DFT results

Compound & Symmetry & System & Method & Result \\
\hline
cubic GeSe & - & - & rev-vdW-DF2 & longitudinal sound velocity v$_{l}$ (polycrystalline) 4.594 km s⁻¹; speed of sound (shear waves, polycrystal) 2.808 km s⁻¹; Debye temperature from elastic wave velocities 327.4 K \\
ScInAl$_{2}$N$_{4}$ & I-4 & under biaxial strain of +1% in the (001) plane & GGA-PBE & volume per atom 12.8 Å³ per atom \\